Simulation summary

Q: What does PBE+D3(BJ) give for antimony(III) iodide (SbI3) (space group P-31m)?
A: The calculated largest Eg near the Fermi energy is 1.736 eV and the calculated E_LUMO − E_HOMO is 1.736 eV.
Experiment gives SbI3 (R-3) a band gap of 2.3 eV.

Q: What does PBE give for a Mg-for-Ga substitution (Mg_Ga) in cubic gallium monophosphide (Mg doping level: 12.5%)?
A: The calculated largest Eg near the Fermi energy is 1.276 eV and the calculated E_LUMO − E_HOMO is 0.000 eV.
Experimentally, undoped GaP (F-43m) has a band gap of 2.26 eV (approximate).

Task: estimate the LDA+U result for a neutral Al vacancy in MnAl2O4 spinel (space group Fd-3m) (28-atom cell).
Answer: calculated largest Eg near the Fermi energy 2.688 eV and calculated E_LUMO − E_HOMO 0.000 eV

Task: estimate the LDA result for a Si-for-As substitution (Si_As) in B3As2Sb (space group Imm2) (site fraction 1/10) (remark: doubtful: the k-points may have missed a band edge, or a crossing of bands).
Answer: calculated largest Eg near the Fermi energy 0.831 eV and calculated E_LUMO − E_HOMO 0.000 eV